DFT results

1. Mg3Ga2Te4O18 (R32): NEVPT2 energy of Ni²⁺'s ³T2 band 0.70 eV, energy of Ni²⁺'s ³T1(F) band 1.26 eV, energy of Ni²⁺'s ³T1(P) band 3.00 eV
2. ordered Hg0.5Cd0.5O (R-3m): NEVPT2 energy of Ni²⁺'s ³T2 band 0.97 eV, energy of Ni²⁺'s ³T1(F) band 1.64 eV, energy of Ni²⁺'s ³T1(P) band 3.27 eV